| Compound | Symmetry | Case | Functional | Remark | Electron affinity (EA) [eV] |
|---|---|---|---|---|---|
| Cd2Sr3P4(010) surface | C2/m, #12 | 6.4 Å thick | DFT (LDA) | doubtful: the cells may differ in a second way, such as a distortion that only some of them made, so their differences needn't come from the stated change | 3.00 |
| In2ScN3(010) surface | Immm, #71 | 4.6 Å thick | DFT (LDA) | - | 3.92 |
| Mo2SeTe3 | Cm, #8 | sheet, 3-layer | hybrid DFT (HSE06) | doubtful | 4.45 |
| cobalt phosphoselenide(001) surface | P2_13, #198 | 13.8 Å thick | r2SCAN+rVV10 | - | 4.86 |